Simulation summary

transition-state theory on rev-vdW-DF2//r2SCAN+rVV10 predicts that the etch step (*N)3Si(NH2) + HF(g) → (*N)2SiF(NH2) + *NH (HF breaking the Si-N back bond) on amorphous Si3N4 with NH2 and NH surface densities of 4.3 and 4.3 nm⁻² (Si site with initial Si-N bond lengths of 1.73, 1.73, 1.79 and 1.79 Å, cleavage of the 1.79 Å bond, 1.16 nm² surface cell) (remark: r2SCAN+rVV10 missed its lab check on barriers; its edge-sharing tetrahedra may be unusually reactive; one patch of a glass that a learned potential made; one site of one small amorphous model; the surface is metastable, as it has a lower form) has a log10 of the reaction rate per free site in s⁻¹ from the gas phase at 1 Torr and 250 °C of 2.5, a log10 of the reaction rate per free site in s⁻¹ from the gas phase at 1 Torr and 600 °C of 2.3, a log10(k/s⁻¹) for barrier crossing from the adsorbed state at 25 °C of 1.0, a log10(k/s⁻¹) for barrier crossing from the adsorbed state at 250 °C of 5.5 and a log10(k/s⁻¹) for barrier crossing from the adsorbed state at 600 °C of 7.8.

rev-vdW-DF2 predicts that MoF3(ads) on hex. MoSi2(10-11) (Si-term.) (remark: this method missed its lab check on binding energies; the surface itself rearranges; a bond is so stretched that an adsorbate may be little more than its pieces; some starts fell apart, so it may be short-lived) has a ΔG_ads (harmonic approximation, 200 °C, 10 Pa) of -2.47 eV, a ΔG_ads (harmonic approximation, 300 °C, 10 Pa) of -2.19 eV and a ΔG_ads (harmonic approximation, 400 °C, 10 Pa) of -1.92 eV.

LAK on r2SCAN geometries gives a Ga atom (bonded to 5 O; 3.81 Å from the defect) at interstitial H (charge +1; as a hydroxyl; nearest metals Ga at 2.5 Å, Ga at 2.6 Å, Ga at 2.9 Å, Ga at 3.0 Å and Ga at 3.3 Å) in am-Ga2O3 (remark: such values missed their lab check; a learned potential made the glass) a C_Q (e²qQ/h) of ⁷¹Ga of 15.8 MHz.

RPBE//rev-vdW-DF2 predicts that atomic C adsorbed on Rh(111) precovered with 9.9 CO per nm² (1.01 nm² cell) (remark: the same calculation in rev-vdW-DF2 missed its lab check on clean surfaces) has a formation energy ΔE_f with respect to gaseous CH4 and H2 of 2.59 eV and an E_ads − E_ads(clean surface), positive if weaker of 0.82 eV.